{"formula": "WAl12", "sg": "Im-3", "case": "substitutional Si impurity at the W site, 1 in 4", "xc": "r2SCAN+SOC", "D(E) averaged from about 0.4 eV below to about 0.4 eV above E_F [states/eV per atom]": 0.309}
{"formula": "Zn3Mo2O9", "sg": "P2_1/m", "case": "substitutional Be impurity at the Zn site (site 3 of 3), 1 in 6", "xc": "PBE0", "calculated widest DOS gap near the Fermi level E_F [eV]": 5.667, "calculated gap between the highest occupied and lowest unoccupied levels [eV]": 5.667}
{"formula": "Mg3Sc4Cu", "sg": "P4/mmm", "xc": "TM", "D(E) averaged from about 0.4 eV below to about 0.4 eV above E_F [states/eV per atom]": 1.016}
{"formula": "RbKCuAs", "sg": "Ama2", "xc": "DFT-r2SCAN", "atomic volume [Å3/atom]": 29.5}
{"formula": "IrNi", "sg": "R-3m", "case": "(10-10) slab, 5.3 Å film", "xc": "PBEsol+SOC", "D(E) averaged from about 0.2 eV below to about 0.2 eV above E_F [states/eV per atom]": 1.755, "largest single-site spin moment (m_max) [μ_B]": 0.471, "largest magnitude of the atomic orbital moment μ_L [μ_B]": 0.040}
{"formula": "Sn3Ge2", "sg": "Cm", "case": "substitutional Si impurity at the Ge site (next to 4 Ge and 4 Sn), 25% Si", "xc": "HSE03", "D(E) averaged from about 0.4 eV below to about 0.4 eV above E_F [states/eV per atom]": 0.397}
{"formula": "V3Cu", "sg": "Pm-3n", "case": "neutral Cu vacancy, 32-atom cell, V-rich", "xc": "DFT-PBEsol", "E_f [eV]": 2.88}
{"formula": "SrCa8Mg4", "sg": "C2/m", "case": "Ta substituting for Ca (14-fold site), 1 in 16", "xc": "r2SCAN+SOC", "D(E) averaged from about 0.4 eV below to about 0.4 eV above E_F [states/eV per atom]": 1.027}
{"formula": "IrPt4Ni7", "sg": "P-3m1", "xc": "MACE-MPA-0 (machine-learned potential)", "K_0 [GPa]": 231}
{"formula": "Mo3CoNi2Si3", "sg": "Imm2", "xc": "MS-B86bl", "calculated E_g [eV]": 0.00}
{"formula": "AgCdInSe3", "sg": "Cm", "xc": "MACE-MPA-0+D3(BJ) (machine-learned potential)", "frequency of the lowest Γ-point optical mode (negative values denote imaginary frequencies) [1/cm]": 22.72}
{"formula": "Ru2Si", "sg": "C2/m", "case": "neutral Ru vacancy (12-fold site), 36-atom cell", "xc": "rMS-RPBEl", "D(E) averaged from about 0.4 eV below to about 0.4 eV above E_F [states/eV per atom]": 0.629}